At the r²SCAN level, the Σ31 (7-32)[11-2] symmetric tilt grain boundary in bcc Mo shows a radius of the largest interstitial hole, to the nearest nucleus of 2.17 Å.